Computed values

crystal & space group & system & functional & average outward movement of the atoms coordinating the defect site [Å] & largest host-atom relaxation distance [Å] \\
\hline
TiMo$_{3}$C$_{2}$N$_{2}$ & No. 187 & neutral molybdenum vacancy defect (next to 3 C and 3 N), 32-atom cell & r2SCAN meta-GGA & 0.058 & 0.376 \\
La$_{4}$AgAl & No. 123 & neutral silver-on-lanthanum antisite (next to 4 Ag, 1 Al and 9 La), 24-atom cell & r2SCAN meta-GGA & 0.017 & 1.071 \\
ordered ZnS$_{0.625}$Te$_{0.375}$ & No. 8 & neutral tellurium-on-sulfur antisite (site 2 of 5), 32-atom cell & HSE06 hybrid DFT & 0.200 & 0.211 \\
Rh₄NiZnIn₂ & P4/mmm, tetragonal & neutral Rh vacancy (VRh), 32-atom host supercell & r2SCAN meta-GGA & -0.078 & 0.166 \\
Ga$_{5}$Al$_{3}$P$_{2}$As$_{6}$ & No. 6 & neutral gallium vacancy defect (site 2 of 5), 32-atom cell & r2SCAN meta-GGA & -0.067 & 0.162 \\
CaAuBi & No. 166 & neutral bismuth vacancy defect, 24-atom cell & r2SCAN meta-GGA & -0.079 & 1.204 \\
SrCo$_{2}$Ga$_{2}$ & No. 139 & neutral cobalt-on-gallium antisite, 25-atom cell & r2SCAN meta-GGA & -0.385 & 0.394 \\
Cu$_{2}$SiSe$_{3}$ & No. 44 & neutral selenium vacancy defect (next to 3 Cu and 1 Si), 30-atom cell & r2SCAN meta-GGA & -0.713 & 1.187 \\
Ba2SrAu & P4/mmm & neutral Au vacancy, 32-atom cell & r2SCAN meta-GGA & 0.071 & 0.072 \\
Pt$_{8}$Cu & No. 139 & neutral platinum vacancy defect (next to 2 Cu and 10 Pt), 27-atom cell & r2SCAN meta-GGA & -0.060 & 0.083 \\
CaMg$_{6}$Cu$_{6}$ & No. 191 & neutral magnesium vacancy defect (15-fold site), 39-atom cell & r2SCAN meta-GGA & -0.010 & 0.185 \\
Ti$_{3}$Ta$_{2}$Ge$_{3}$ & No. 193 & neutral titanium-on-germanium antisite, 32-atom cell & r2SCAN meta-GGA & 0.020 & 0.180 \\
SnMoTe$_{4}$ & No. 187 & neutral tellurium-on-tin antisite, 24-atom cell & r²SCAN+rVV10 & 0.037 & 0.048 \\
ZrSe2 & P63/mmc & neutral Zr vacancy (site 2 of 2), 36-atom cell & r²SCAN+D3(BJ) & -0.194 & 0.869 \\
Cs$_{2}$AuSb & No. 63 & neutral antimony-on-gold antisite, 32-atom cell & r2SCAN meta-GGA & -0.078 & 0.482 \\
Ta$_{4}$Nb$_{2}$C$_{3}$ & No. 157 & neutral tantalum vacancy defect (site 1 of 2), 27-atom cell & r2SCAN meta-GGA & 0.072 & 0.072 \\